DFT results

At the r2SCAN level, Sc2IrCuGa4 [Amm2] shows a CIELAB lightness L* of 77, an a* of 2, a b* coordinate in CIELAB colour space of 5 and a chroma (C*_ab) of 5.
At the r2SCAN level, ThGa2 [I41/amd] shows a CIELAB lightness L* of 79, an a* of -1, a b* coordinate in CIELAB colour space of 2 and a chroma (C*_ab) of 3.
At the r2SCAN level, CaMg2Pt2 [I4/mmm] shows a CIELAB lightness L* of 77, an a* of -2, a b* coordinate in CIELAB colour space of -2 and a chroma (C*_ab) of 3.
According to r2SCAN, NiZrS2 [Pnma] has a CIELAB lightness L* of 68, an a* of 3, a b* coordinate in CIELAB colour space of 2 and a chroma (C*_ab) of 4.
At the r2SCAN level, ordered Ga0.5Al0.5O [R-3m] shows a CIELAB lightness L* of 72, an a* of -7, a b* coordinate in CIELAB colour space of -4 and a chroma (C*_ab) of 8.
At the r2SCAN level, VMoCr2 [Fm-3m] shows a CIELAB lightness L* of 82, an a* of -3, a b* coordinate in CIELAB colour space of 0.00 and a chroma (C*_ab) of 3.
According to r2SCAN, Sc2Zn3In3 [Pmmm] has a CIELAB lightness L* of 83, an a* of -3, a b* coordinate in CIELAB colour space of 3 and a chroma (C*_ab) of 4.
At the r2SCAN level, Pd2Ga [Pnma] shows a CIELAB lightness L* of 82, an a* of 1, a b* coordinate in CIELAB colour space of 7 and a chroma (C*_ab) of 7.
At the r2SCAN level, Sc2MnPd [P4/mmm] shows a CIELAB lightness L* of 73, an a* of 7, a b* coordinate in CIELAB colour space of 13 and a chroma (C*_ab) of 15.
At the r2SCAN level, Ba2Pt2Cu [Immm] shows a CIELAB lightness L* of 71, an a* of 3, a b* coordinate in CIELAB colour space of 1 and a chroma (C*_ab) of 3.
According to r2SCAN, PuMn2 [R-3m] has a CIELAB lightness L* of 82, an a* of -1, a b* coordinate in CIELAB colour space of 7 and a chroma (C*_ab) of 7.
According to r2SCAN, Nb5RhIr4 [P4/mmm] has a CIELAB lightness L* of 80, an a* of -2, a b* coordinate in CIELAB colour space of -4 and a chroma (C*_ab) of 4.